Within r2SCAN meta-GGA, PbMnWO6 [P312] (spins up-down-up-down) is found to have a net magnetic moment of 0.00 μB per atom.
Ni4Sn [R-3m] was studied in r2SCAN meta-GGA, where its net magnetic moment equals 0.43 μB per atom.
LuMnRh2 [Pmmm] (lattice parameters set to TiMnRh2 values) was studied in r2SCAN meta-GGA, where its net magnetic moment equals 0.00 μB per atom.
Mn2Pt3 [I4/mmm] was studied in r2SCAN meta-GGA (remark: not the ground state), where its net magnetic moment equals 1.84 μB per atom.
Within HSE06+D3(BJ), orthorhombic CuGeO3 [Pmma] (+1.5% shear strain between [001] and [100]) is found to have a net magnetic moment of 0.20 μB per atom.
Na2IrF6 [P-31m] (pressure: 5 GPa) was studied in r²SCAN+rVV10, where its net magnetic moment equals 0.11 μB per atom.
Within DFT (PBEsol), Fe3PtNi2 [Pmma] is found to have a net magnetic moment of 1.60 μB per atom.
Within GAM, MnFe4Co4Ni [P4mm] (-3% uniaxial strain along [110]) is found to have a net magnetic moment of 2.12 μB per atom.
FeCoPd4Ni5 [Cm] was studied in BEEF-vdW, where its net magnetic moment equals 0.84 μB per atom.
Within r2SCAN meta-GGA, MnPt7 [Cmmm] (+1.5% (001) biaxial strain) is found to have a net magnetic moment of 0.65 μB per atom.
BaFe2Ga5 [Immm] was studied in DFT (PBEsol), where its net magnetic moment equals 0.25 μB per atom.
CrNi2Al [Pm-3m] was studied in r2SCAN meta-GGA (remark: not the ground state), where its net magnetic moment equals 1.01 μB per atom.
Within DFT-LDA, Ba2OsP2 [I4/mmm] is found to have a net magnetic moment of 0.05 μB per atom.
Li5RuO4 [C2/m] was studied in HSE12s, where its net magnetic moment equals 0.30 μB per atom.
YTiTa2O8 [P2] was studied in HSE06 hybrid DFT, where its net magnetic moment equals 0.08 μB per atom.
CrWN2 [R3m] (spins up-up-down) was studied in r2SCAN meta-GGA, where its net magnetic moment equals 0.21 μB per atom.
RaMn2Bi2 [I4/mmm] was studied in MS-PBEl (remark: not the ground state), where its net magnetic moment equals 1.74 μB per atom.
Within DFT (PBEsol), Fe4Ga3Ge [R3] is found to have a net magnetic moment of 0.87 μB per atom.
Within DFT-LDA, MnGa2Se4 [I-4] (-0.5% uniaxial strain along [001]) is found to have a net magnetic moment of 0.71 μB per atom.
FeNiF6 [R-3] was studied in TPSS, where its net magnetic moment equals 0.75 μB per atom.
TaCo [Pm-3m] (-2% (001) biaxial strain) was studied in r²SCAN+SOC (remark: not the ground state), where its net magnetic moment equals 0.92 μB per atom.
Within DFT (PBEsol), AuFeClBr3 [P1] is found to have a net magnetic moment of 0.00 μB per atom.
FeCoGa [I4mm] was studied in BEEF-vdW, where its net magnetic moment equals 1.24 μB per atom.
WNi4Al [F-43m] was studied in HSE03 (remark: doubtful), where its net magnetic moment equals 0.28 μB per atom.